First-principles data

NiMg2O3 (space group #164) (temperature: 300) was studied in r²SCAN+U (remark: without scattering by spins), where its maximum directional κ_L at room temperature from the r2SCAN+U phonon Boltzmann transport equation equals 27.48 W/mK, its average lattice thermal conductivity of the isotopically pure crystal at room temperature (BTE, r2SCAN+U) equals 26.26 W/mK, its BTE-calculated LTC along the a axis at room temperature using r2SCAN+U equals 27.48 W/mK, its lattice contribution to the thermal conductivity along b at room temperature (Peierls–Boltzmann equation, r2SCAN with a Hubbard U correction) equals 27.48 W/mK and its κ_ph ∥ c (300 K, BTE, r2SCAN with Hubbard U) equals 18.81 W/mK.